formula	case	method	remark	log10 of the net rate per site in s⁻¹ at 150 °C, ignoring competing reactions	log10 of the net rate per site in s⁻¹ at 250 °C, ignoring competing reactions	log10 of the net rate per site in s⁻¹ at 350 °C, ignoring competing reactions
hydroxylated monoclinic HfO2(-111), with 2.3 terminal OH and 2.3 bridging OH per nm²	reaction [C6H6N]* + HfCl4 → Cl* + [C6H6N]HfCl3 at a full inhibitor layer of aniline (bound by aniline + OH* → C6H6N* + H2O; 4.6 per nm²), less one molecule per cell,, 1.31 nm² cell, gas at 10 Pa	transition-state theory on ωB97M-V//r2SCAN+rVV10	not checked against measurements; from a constrained structure, not a true saddle; the top may be a constrained point on the way into the layer; with estimated vibrations	-1.0	0.2	0.9